Simulation summary

| Compound | Symmetry | Case | Functional | Remark | Result |
|---|---|---|---|---|---|
| monoclinic HfTi₃N₄ (hafnium titanium nitride) | C2/m | - | DFT (LDA) | - | density of states N(E) averaged over approximately E_F ± 0.4 eV 0.399 states/eV per atom |
| Co₂CrSi Heusler alloy | - | Mn_Cr defect, 1 in every 8 substituted | DFT-PBEsol | - | density of states N(E) averaged over approximately E_F ± 0.4 eV 0.666 states/eV per atom; spin polarisation near the Fermi level 70.06 %; total spin magnetic moment of the cell 33 μB; maximum local spin moment 2.838 μB |
| monoclinic InGaTe₂ (indium gallium telluride) | Pm | Vac_Ga× defect (site 3 of 3), 24-atom simulation cell | rev-vdW-DF2 | doubtful | density of states N(E) averaged over approximately E_F ± 0.4 eV 0.346 states/eV per atom |
| orthorhombic intermetallic CaAg | Cmcm | Vac_Ca× defect, 24-atom simulation cell | DFT-PBE | - | density of states N(E) averaged over approximately E_F ± 0.4 eV 0.531 states/eV per atom |
| orthorhombic GeSiTi₂ | Cmmm | Nb_Ti defect, 25% Nb doping | DFT-PBEsol | - | density of states N(E) averaged over approximately E_F ± 0.4 eV 0.597 states/eV per atom |
| delta-titanium hydride | - | O_H defect, 1 in every 16 substituted | DFT-r2SCAN | - | density of states N(E) averaged over approximately E_F ± 0.4 eV 0.440 states/eV per atom |
| rhombohedral Al₄C (aluminum carbide) | R-3m | - | DFT-r2SCAN | - | density of states N(E) averaged over approximately E_F ± 0.4 eV 0.159 states/eV per atom |
| KCo2In9 | P6/mmm | - | LAK | - | density of states N(E) averaged over approximately E_F ± 0.4 eV 0.322 states/eV per atom |
| hexagonal intermetallic La₃Y | P6₃/mmc | Lu_Y defect, 1 in every 6 substituted | revTPSS | - | density of states N(E) averaged over approximately E_F ± 0.4 eV 1.711 states/eV per atom |
| hexagonal Ti₄InAlC₂ (titanium indium aluminum carbide) | P-6m2 | Si_Al defect, 1 in every 4 substituted | DFT-PBE | - | density of states N(E) averaged over approximately E_F ± 0.4 eV 0.346 states/eV per atom |
| cubic intermetallic Fe₄Co₃NiAl₈ | Pm-3m | - | DFT-r2SCAN | doubtful | density of states N(E) averaged over approximately E_F ± 0.4 eV 0.468 states/eV per atom |
| HfNbCN | P-6m2 | - | DFT-PBE | - | density of states N(E) averaged over approximately E_F ± 0.4 eV 0.173 states/eV per atom |
| hexagonal MoTaS₄ (molybdenum tantalum sulfide) | P-6m2 | Hᵢ× defect, 24-atom simulation cell | PBE+rVV10L | - | density of states N(E) averaged over approximately E_F ± 0.4 eV 0.244 states/eV per atom |
| Co3Pt2Ni3 | P4mm | Zn substituting for Co (next to 4 Co, 4 Ni and 4 Pt), 16.7% Zn | DFT-r2SCAN | - | density of states N(E) averaged over approximately E_F ± 0.4 eV 0.903 states/eV per atom; spin polarisation near the Fermi level -67.82 %; total spin magnetic moment of the cell 15.53 μB; maximum local spin moment 2.057 μB |
| trigonal HfTaNbC₃ (hafnium tantalum niobium carbide) | P3m1 | Vac_Ta× defect, 24-atom simulation cell | DFT (LDA) | - | density of states N(E) averaged over approximately E_F ± 0.4 eV 0.291 states/eV per atom |
| trigonal VMo₃N₄ (vanadium molybdenum nitride) | P-3m1 | Va_Mo× defect (site 1 of 2), 32-atom simulation cell | DFT-PBE | - | density of states N(E) averaged over approximately E_F ± 0.4 eV 0.452 states/eV per atom |